First-principles data

Task: estimate the ωB97M-V//r2SCAN+rVV10 result for the reaction Li* + F* + Hhfac(g) → Li vacancy + Li(hfac)(g) + HF(g) at a top Li atom (originally bonded to 5 F) on LiF(100) slab (1.18 nm² surface cell) (remark: r2SCAN+rVV10 missed its lab check on which materials etch).
Answer: overall ΔE per removed atom 2.96 eV